{"compound": "CuCs2BrCl6", "space_group": "I4/mmm, no. 139", "system": "+3% shear strain between [001] and [100]", "method": "SCAN", "theoretical band-gap energy [eV]": 0.90}